amorphous InGaZnO4 (cooled at 270 K/ps), O atom (neighbours Zn at 1.91 Å (which has 3 O), In at 2.00 Å (4 O), In at 2.13 Å (5 O); 2.77 Å from the defect) at an O vacancy holding one H (charge +1; as H on metal; the missing O was bonded to 1 In, 1 Ga and 2 Zn; nearest metals Ga at 1.9 Å, Zn at 2.4 Å, Zn at 2.5 Å, In at 2.8 Å and Ga at 3.3 Å)
functional: LAK on r²SCAN geometries
remark: such values missed their lab check; a learned potential made the glass
quadrupole coupling C_Q of ¹⁷O: 4.97 MHz
field-gradient asymmetry η: 0.80